First-principles data

crystal, space group, system, theory, remark, surface energy per unit area [J m⁻²]
VW2Si6, "C2/m, no. 12", "(010) surface plane, t_film = 9.0 Å", MACE-MPA-0 (machine-learned potential), -, 1.9
orthorhombic ZnGeN2, Pna21, "(100) surface, 8.2 Å film", PBE, doubtful: it includes the strain energy of another functional's geometry, 1.6
ordered Cd0.2Zn0.8S, "I-4m2, no. 119", "(100) surface plane, t_film = 5.9 Å", PBE, -, 0.4
Mg2PBr, "R3m, no. 160", "(11-20) surface plane, t_film = 4.2 Å", PET-MAD-S 1.6 (machine-learned potential), -, 0.4
ScVB2, "P21/m, no. 11", "(010) surface plane, t_film = 9.2 Å", PET-OMat-S (machine-learned potential), -, 2.5
CaF2-type NiSi2, -, "(110) surface plane, t_film = 7.7 Å", r2SCAN, doubtful: it includes the strain energy of another functional's geometry, 1.3
FeMo2, P-3m1, "(11-20) surface, 6.5 Å film", PBEsol, -, 2.9
TaPtAl2, Pmc21, "(010) surface, 17.0 Å film", PET-OMat-S (machine-learned potential), -, 2.1